Calculated properties

α-cristobalite SiO<sub>2</sub>(101) slab with single (Q3) silanols at a coverage of 4.9 nm⁻², Sn atom (bonded to 2 Cl, and to O of the surface) of intact adsorbed SnCl2, adsorbed at a surface density of 0.61 × 10¹⁴ per cm² / r2SCAN+rVV10 / minimum Sn–Cl bond length: 2.42 angstrom / longest Sn–Cl bond length: 2.44 angstrom / length of the Sn-O bond to the substrate: 2.31 angstrom / z coordinate relative to the highest non-hydrogen atom of the slab without adsorbate: 2.2 angstrom